Calculated properties

At the r2SCAN level, hexagonal MgS (space group P6₃/mmc) (lattice fixed to that of MgSe) shows an average nearest-neighbor distance ⟨dNN⟩ of 2.735 Å and an average of the 6 shortest interatomic distances from the S site of 2.735 Å.
According to r2SCAN, Ag2InGa (space group P4/mmm) (on the lattice of Mg2InGa) has an average nearest-neighbor distance ⟨dNN⟩ of 2.972 Å and an average of the 12 shortest interatomic distances from the Ag site of 3.085 Å.